Simulation summary

ordered Ga0.125Al0.875N in Cm, substitutional Re on the Al site (ReAl), ordered-alloy cell, site 4b, N coordination number 4, mean interatomic distance to these N atoms 1.89 Å; HSE (remark: spin-orbit coupling matters here, and is left out; less sure for a partly filled d or f shell; the host's gap may be too narrow); transition level ε(0/-) measured from the VBM 4.33 eV; transition level ε(0/-) measured down from the CBM 0.90 eV; transition level ε(-/2-) measured from the VBM 4.89 eV; transition level ε(-/2-) measured down from the CBM 0.34 eV
Si0.5Ge0.5(100) surface with OH on the dimer Si and H on the dimer Ge, in a zigzag pattern along each row, gain peak (mostly the O-H stretch of hydrogen-bonded OH bonded to Si; the lower in wavenumber of 2 such) in the infrared difference spectrum (after less before, reacting groups only, field normal to the surface, 20 cm-1 line width) of the step O-H* + MoO2Cl2 → O-MoO2Cl* + HCl, A_cell = 1.2 nm²; r2SCAN+rVV10 (remark: not checked against measurements; one random arrangement of the alloy; the product may have lower forms); IR intensity gained per cell (single-line equivalent at equal height) 18 km/mol
gas-phase dissociative ionization Co(CO)(NO)(thf) + e⁻ → Co(CO)(NO) + C4H8O⁺ + 2 e⁻, thf: tetrahydrofuran; PBE0-D3(BJ)//ωB97X-D3(BJ) (remark: not checked against measurements); thermochemical reaction threshold ΔE(0 K) 10.06 eV
amorphous In-Ga-Zn oxide (In:Ga:Zn = 2:1:2), O atom (bonded to 4 In at 2.12 to 2.53 Å), defect-free, quenched sample 7; HSE06 on r2SCAN geometries (remark: such values missed their lab check; a learned potential made the glass); ¹⁷O QCC (C_Q) -3.87 MHz
CH2N(a) → CH2(a) + N(a) on the Al-terminated (10-11) face of Ni2Al3; r2SCAN+rVV10//rev-vdW-DF2 (remark: not checked against measurements); reaction energy with each species adsorbed separately -1.33 eV
amorphous In-Ga-O with In:Ga = 1:5, In atom (bonded to 5 O; to 6 O without the defect; 2.19 Å from the defect) at an O vacancy (charge 0; the missing O was bonded to 1 In and 2 Ga; nearest metals Ga at 1.5 Å, Ga at 1.7 Å, In at 2.2 Å, Ga at 3.5 Å and Ga at 3.6 Å); r²SCAN (remark: not checked against measurements; a learned potential made the glass; with the core hole its sign may differ); initial-state In 1s core-level binding energy shift relative to the In average in the defect-free film 0.49 eV; initial-state chemical shift of the In 1s XPS binding energy from the same atom's defect-free value 0.58 eV
amorphous In-Ga-O with In:Ga = 1:2, O atom (bonded to 4 Ga; 3.39 Å from the defect) at an O vacancy (charge 0; the missing O was bonded to 2 In and 1 Ga; nearest metals Ga at 1.6 Å, In at 1.7 Å, In at 2.7 Å, In at 2.9 Å and Ga at 3.4 Å); r²SCAN (remark: not checked against measurements; a learned potential made the glass; with the core hole its sign may differ); initial-state O 1s core-level binding energy shift relative to the O average in the defect-free film 0.41 eV; initial-state chemical shift of the O 1s XPS binding energy from the same atom's defect-free value -0.34 eV
amorphous In-Ga-Zn-O (In:Ga:Zn = 1:3:6), O atom (bonded to 2 Ga and 1 Zn; to 2 Ga and 2 Zn without the defect; 1.92 Å from the defect) at an O vacancy (charge +2; the missing O was bonded to 1 Ga and 3 Zn; nearest metals Ga at 2.0 Å, Zn at 2.1 Å, Zn at 2.7 Å, Zn at 2.8 Å and Ga at 3.4 Å); HSE06 on r2SCAN geometries (remark: such values missed their lab check; a learned potential made the glass); ¹⁷O QCC (C_Q) 6.12 MHz
W in Im-3m, C-O interstitial pair, 108-site supercell, pair separation 2.24 Å, 1 common host neighbor, C coordinated by 4 W and O by 4 W; PBEsol on rescaled r2SCAN geometries (remark: not checked against measurements; the interaction reaches far, so further shells and periodic images may matter); binding energy (positive for attraction) -0.722 eV
InGaZnO4 in P2/m, W–Ga defect pair (WIn–GaZn), cation-ordered structure, In site coordinated by 6 O, average distance 2.19 Å, total magnetic moment 1 μB for q = +3 and 2 μB for q = +2; HSE (remark: the pair isn't bound at some charges; such energies were too low in their lab check); vertical optical ionization energy, electron to the conduction band, initial charge state +2 1.65 eV; vertical emission energy for radiative capture of a hole by the defect in charge state +2 1.37 eV
bare monoclinic HfO2(-111), surface Hf atom (bonded to 6 O, and to N of the adsorbate; 1.1 Å below the adsorbate-free surface's top heavy atom; one of 2 alike) beside the adsorbed product of the step Hf(NMe2)3* → Hf(NMe2)2* + NMe2* (earlier: Hf(NMe2)4 dissociates at its bond to NMe2), coverage 0.76 per nm²; r2SCAN on r2SCAN+rVV10 geometries (remark: the product may have lower forms); ground-state Bader charge of Hf 2.62 e; Bader charge on Hf in the core-hole state, including the charge of the hole 2.74 e; range of initial-state Hf 4f7/2 core-level shifts among like atoms (max − min) 0.12 eV
Ge dangling-bond defect (three Si nearest neighbors) near the interface of SiO2 with (001)-oriented relaxed Si0.75Ge0.25, 0.5 Å into the Si0.75Ge0.25 from interface 2, total charge 0, reaction: Ge• + HCl → Ge-Cl + H; r²SCAN (remark: one path at one site in one model; the released atom ends up bonded, not free; not checked against measurements); energy barrier from the initial state to the transition state 0.82 eV; reverse reaction barrier 0.74 eV; reaction energy 0.08 eV
cubic In2O3, Zn–Al defect pair (ZnIn–AlIn), charge 0, spin 1/2, on the In site with 6 O at a mean 2.18 Å and the In site with 6 O at a mean 2.19 Å, about C1 symmetry, nucleus: In with 6 O at 2.12 to 2.24 Å, 2.24 Å from the atom with the most spin; DD-PBE0 on HSE06 geometries (remark: a lower, rearranged state exists); ¹¹⁵In nuclear quadrupole coupling constant -161 MHz; site spin magnetisation (Voronoi-cell integration) -0.007 electrons
clausthalite (PbSe), substitutional La on the Pb site (LaPb), μi = μi(pure element) for every species; HSE (remark: a hybrid suits this metal reservoir poorly; not checked against measurements); formation energy with the Fermi level at midgap -4.11 eV; preferred defect charge q with the electron chemical potential at mid-gap 1 e; formation energy E_f of the defect with charge +1 for a Fermi level at the top of the valence band -4.47 eV
homogeneous gas-phase silylation step Zn(C2H5)2 + Si2Cl6 → Zn(SiCl3)(C2H5) + SiCl3CH2CH3; ωB97M-V//ωB97X-D3(BJ) (remark: not checked against measurements); enthalpy change of the reaction at 298 K -84.5 kJ/mol; ΔG of reaction at 100 °C and 1 bar -90.3 kJ/mol; ΔG of reaction at 200 °C and 1 bar -92.2 kJ/mol; ΔG of reaction at 300 °C and 1 bar -94.0 kJ/mol; ΔG of reaction at 400 °C and 1 bar -96.0 kJ/mol
transition state of the gas-phase abstraction Ru(cymene)(tmm) + F → Ru(cyclo[C(CH(CH3)2)CHCHC(CH2)CHCH])(tmm) + HF, doublet path; cymene: p-cymene, tmm: trimethylenemethane; ωB97X-D3(BJ); length of the C-H bond being cleaved 1.36 Å; Mayer bond order of the breaking C–H bond 0.53; distance between the F and H atoms of the bond being made 1.18 Å; Mayer bond order of the forming F-H bond 0.42
beta-Ga2O3, substitutional Pb on the Ga site (PbGa), charge 0, spin 1/2, on the Ga site with 6 O at a mean 2.00 Å, about Cs symmetry, nucleus: O with 2 Ga at 1.83 to 1.93 Å and 1 Pb at 2.20 Å, 2.2 Å from the atom with the most spin, mean of 2 alike; r2SCAN on HSE06 geometries (remark: this charge is never the stable one); eQV_zz/h at the ¹⁷O nucleus 4.47 MHz; site spin magnetisation (Voronoi-cell integration) 0.140 electrons
loss of the hfac ligand from gas-phase TaCl4(hfac) to give TaCl4, hfac: hexafluoroacetylacetonato; B2GP-PLYP-D3(BJ)//ωB97X-D3(BJ) (remark: not checked against measurements); BDE(0 K) 4.59 eV
amorphous In-Ga-Zn-O (In:Ga:Zn = 5:1:3), O atom (bonded to 2 In and 2 Zn; 3.65 Å from the defect) at interstitial H (charge +1; as a hydroxyl; nearest metals Zn at 2.3 Å, Zn at 2.4 Å, Zn at 2.6 Å, In at 2.8 Å and Zn at 3.0 Å); r²SCAN (remark: such values missed their lab check; a learned potential made the glass); ¹⁷O QCC (C_Q) 4.43 MHz; electric field gradient asymmetry parameter 0.68
alpha-Al2O3, N–Hf defect pair (NO–HfAl), minimum-energy configuration at every charge state; HSE (remark: the supercell may bias an open shell's anisotropy; not checked against measurements); hydrostatic strain-induced shift in formation energy for charge state q = -1 at ΔV/V = -1.5%, with EF at the valence band maximum 354 meV; hydrostatic strain-induced shift in formation energy for charge state q = -1 at ΔV/V = +1.5%, with EF at the valence band maximum -345 meV; strain-induced shift in formation energy under -2% in-plane biaxial strain on (001), q = -1, EF = E_VBM 802 meV; strain-induced shift in formation energy under +2% in-plane biaxial strain on (001), q = -1, EF = E_VBM -1015 meV; strain-induced shift in formation energy for the lowest-energy defect orientation, uniaxial stress along [100], -1% strain, q = -1, EF = E_VBM 104 meV; strain-induced shift in formation energy for the lowest-energy defect orientation, uniaxial stress along [100], +1% strain, q = -1, EF = E_VBM -206 meV
the aqueous cleavage of the Ge-O bond of Ge(GeH3)(OH)2-OGeH3 (a cluster model of germanium's native oxide) by HF, 3 further explicit waters, etchant at 1 mol/L, associative path; ωB97M-V/SMD//B3LYP-D4 (remark: this method missed its lab check); gas-phase electronic energy term in the Gibbs free energy barrier ΔG‡ at 25 °C 1.6 kJ/mol; implicit solvation contribution to the free energy barrier at 25 °C -6.3 kJ/mol; ΔZPE‡ at 25 °C 7.3 kJ/mol; thermal correction to ΔH‡ at 25 °C (ZPE not included) 1.1 kJ/mol; -TΔS term in the Gibbs free energy barrier at 25 °C 50.8 kJ/mol
amorphous In-Ga-Zn-O (In:Ga:Zn = 1:2:1), O atom (of a hydroxyl; neighbours Ga at 2.03 Å (which has 5 O), Zn at 2.04 Å (4 O), In at 2.16 Å (6 O); H at 0.994 Å; 0.99 Å from the defect) at interstitial H (charge +1; as a hydroxyl; nearest metals Zn at 2.4 Å, Ga at 2.5 Å, In at 2.7 Å, Zn at 2.8 Å and Zn at 2.9 Å); r2SCAN with half a core hole (remark: such values missed their lab check; a learned potential made the glass); shift in the O K-edge absorption threshold with respect to the same atom without the defect 1.88 eV; O K-edge XAS centroid shift vs. the same atom in the defect-free structure 1.23 eV
reaction N2H4* → 2 NH2* on Ru(0001) precovered with 1.3 dmpd per nm², 1.59 nm² cell, dmpd: 2,4-dimethylpentadienyl; optB88-vdW//rev-vdW-DF2 (remark: the same calculation in rev-vdW-DF2 missed its lab check on clean surfaces' barriers; any barrier to entering the layer is left out); ETS relative to the gas-phase reactant -1.14 eV
wurtzite GaN, Mn–Mg defect pair (MnGa–MgGa), charge -1, spin 2, about Cs symmetry, nucleus: Mn with 4 N at 1.89 to 2.02 Å, part of the defect and with the most spin; HSE (remark: transition-metal guests' couplings missed their lab check; the orbital term is left out, and may be large); A_iso(⁵⁵Mn) -101 MHz; uniaxial hyperfine parameter b of manganese-55 (defined by A∥ = a + 2b) -22.4 MHz
AlN in the flat-layer P6_3/mmc-type hexagonal structure (planarity imposed), with Zn on 16.7% and Hf on 16.7% of cation sites, wz (0001) in-plane lattice, ε∥ = -3%, 1 SQS, Al32Zn8Hf8N48; GGA-PBEsol (remark: not checked against measurements); a-axis lattice parameter 3.122 Å; cell length c 4.972 Å
non-crystalline HfSiO4, reaction Si-O + H2S → Si-SH + H-O of one molecule with one Si-O bond, in the product, for one typical 1.65 Å Si–O bond, with the attacked Si bonded to 4 O and the leaving O to 1 Si and 2 Hf at 95° and 127° to the bond; r2SCAN+rVV10 (remark: a learned potential made the glass; other bonds change too; the molecule splits at another bond first); distance between the attacked Si and the leaving O 3.07 Å; Si–S_mol distance at the attacked Si 2.18 Å; d(S_molecule–H_transferred) 2.10 Å; O(leaving)–H(transferred) distance 0.98 Å
unpassivated clean AlSb(110) surface, reaction H2O(g) → OH* + H* (dissociative adsorption; OH goes to the Al atom and H to the Sb atom) at two bonded surface atoms (bare Al and bare Sb), lateral cell area of 1.61 nm²; rev-vdW-DF2//r2SCAN+rVV10 (remark: not checked against measurements); pre-reaction adsorption energy, negative when bound -1.07 eV; ΔE_rxn from the separated reactants to the product -0.86 eV
F migration toward the surface in the Al-terminated γ-TiAl(110) slab, indices of the four-atom cell, the most weakly bound atom of an adsorbed layer of 4.4 F atoms/nm² (3 per cell), with the others left on the surface, from its most stable site up to 2.15 Å deep to that on the surface; RPBE on rescaled rev-vdW-DF2 geometries (remark: not checked against measurements; the saddle leads to a state with another adatom moved; not the effective barrier, as the route passes a lower minimum that would trap the atom); energy of the saddle point relative to the starting site, without zero-point energy -0.03 eV
aqueous cleavage of the Sn-O bond of Sn(CH3)2(OH)-OSn(OH)2CH3 (a cluster model of a tin-oxo resist) by acid hydrolysis with H3O⁺, 3 more waters included explicitly, 1 mol dm⁻³ etchant, proceeds by hydrolysis; r2SCAN-D4/SMD//B3LYP-D4 (remark: this method missed its lab check; no saddle was found, so a constrained structure stands in for it; includes the metal's uptake of water; the metal may hold too few waters; forms with a further bridge, which can be much lower, were left out); free energy barrier to Sn–O bond breaking measured from the isolated reactants at 25 °C 1.4 kJ/mol
amorphous Ga-Zn-O with Ga:Zn = 1:5, Zn atom (bonded to 3 O; to 4 O without the defect; 2.71 Å from the defect) at interstitial H (charge +1; as a hydroxyl; nearest metals Zn at 2.5 Å, Zn at 2.6 Å, Zn at 2.6 Å, Zn at 2.7 Å and Zn at 2.7 Å); r²SCAN (remark: not checked against measurements; a learned potential made the glass; includes a lasting rearrangement of the glass; without the cell's charged background, about 0.2 eV higher per unit of positive charge; with the core hole its sign may differ); initial-state Zn 1s core-level binding energy shift relative to the Zn average in the defect-free film 0.61 eV; initial-state chemical shift of the Zn 1s XPS binding energy from the same atom's defect-free value 0.31 eV
clean (-111) face of ZrO2 in the monoclinic phase, O atom (bonded to C, and to Zr of the surface) of intact adsorbed EtCOOH, at a coverage of 0.75/nm²; PBEsol ΔSCF on r2SCAN+rVV10 geometries (remark: not checked against measurements; at best metastable, as a reacted form is lower; a bond of the surface opens); O 1s core-electron binding-energy shift relative to molecular propanoic acid in the gas phase, O bound to C -1.84 eV
N-doped ZnSe (F-43m, 6.9×10²⁰ cm⁻³, 3.12% of Se sites substituted), periodic arrangement of neutral dopant atoms, cell size and shape as in the undoped r2SCAN bulk; r²SCAN (remark: the same calculation in HSE06 missed its lab check); spin-orbit-induced change in the Drude effective mass of the dopant-free host with the same number of holes in rigid bands 22 %